We ran r²SCAN+D3(BJ)-ATM on Rb4OBrI (I4mm) and found that its lowest Γ-point phonon frequency excluding acoustic modes (imaginary reported as negative) is 30.73 1/cm.

We ran PBEsol on AgCuCdSiSe4 (I-4, No. 82) and found that its lowest Γ-point phonon frequency excluding acoustic modes (imaginary reported as negative) is 32.49 1/cm.

When W4Ru (I4/m, No. 87) is calculated with PBEsol, the lowest Γ-point phonon frequency excluding acoustic modes (imaginary reported as negative) is 123.1 1/cm.

We ran HSE06 on NbRu2Pt (P4/mmm, No. 123) and found that its lowest Γ-point phonon frequency excluding acoustic modes (imaginary reported as negative) is 123.0 1/cm.

We ran r2SCAN on MgZnS2 (I-42d, No. 122) (2 GPa) and found that its lowest Γ-point phonon frequency excluding acoustic modes (imaginary reported as negative) is 100.2 1/cm, its relative permittivity εr (electronic contribution, averaged over directions) is 4.517, its orientationally averaged refractive index in the long-wavelength limit is 2.125 and its birefringence Δn (ne − no) is 0.015.

When CaSn2Se3 (Immm) is calculated with PBEsol, the lowest Γ-point phonon frequency excluding acoustic modes (imaginary reported as negative) is 57.37 1/cm.

When Pd5Ge (C2/m, No. 12) is calculated with PBEsol, the lowest Γ-point phonon frequency excluding acoustic modes (imaginary reported as negative) is 82.90 1/cm.

When InAl3P2Sb2 (R3m) (+0.5% biaxial strain in the (0001) plane) is calculated with PET-OMat-S (machine-learned potential), the lowest Γ-point phonon frequency excluding acoustic modes (imaginary reported as negative) is 40.76 1/cm.

We ran PBEsol on MgZn2S3 (P3m1, No. 156) ((0001) plane strained biaxially by -0.5%) and found that its lowest Γ-point phonon frequency excluding acoustic modes (imaginary reported as negative) is 59.27 1/cm.

When omega-phase Ti (+2.4% [1-100] uniaxial strain, lateral dimensions fixed) is calculated with PET-MAD-S 1.6 (machine-learned potential), the lowest Γ-point phonon frequency excluding acoustic modes (imaginary reported as negative) is 142.5 1/cm.

We ran PBEsol on MgZn2O3 (P3m1) (+1.5% biaxial strain in the (0001) plane) and found that its lowest Γ-point phonon frequency excluding acoustic modes (imaginary reported as negative) is 79.66 1/cm.

We ran MACE-MPA-0 (machine-learned potential) on La2Ni4ZnGe3 (P-4m2, No. 115) (cell parameters taken from La2Rh4ZnGe3) and found that its lowest Γ-point phonon frequency excluding acoustic modes (imaginary reported as negative) is 59.05 1/cm.

When Sn3SiGe4 (Amm2) is calculated with PBEsol (remark: metallic, and in good metals electrons carry most of the heat; the lattice part leaves out scattering by electrons, so may be too high), the lowest Γ-point phonon frequency excluding acoustic modes (imaginary reported as negative) is 38.50 1/cm, the average lattice thermal conductivity at 300 K is 14.83 W/m·K and the isotropic average of the lattice thermal conductivity tensor at 300 K in the absence of isotopic disorder is 15.79 W/m·K.

We ran PBEsol on SrPtGe3 (I4mm, No. 107) (+3.6% [001] uniaxial strain, lateral dimensions fixed) and found that its lowest Γ-point phonon frequency excluding acoustic modes (imaginary reported as negative) is 86.16 1/cm.

We ran r²SCAN+rVV10 on AlPbTe3 (P-31m) and found that its lowest Γ-point phonon frequency excluding acoustic modes (imaginary reported as negative) is -38.20 1/cm.

When wurtzite BeTe ((11-20) plane strained biaxially by +1.5%) is calculated with r2SCAN, the lowest Γ-point phonon frequency excluding acoustic modes (imaginary reported as negative) is 70.22 1/cm, the average lattice thermal conductivity at 300 K is 51.75 W/m·K, the lattice contribution to the thermal conductivity normal to the c axis at 300 K is 52.43 W/m·K, the lattice contribution to the c-axis thermal conductivity at 300 K is 50.39 W/m·K and the isotropic average of the lattice thermal conductivity tensor at 300 K in the absence of isotopic disorder is 91.72 W/m·K.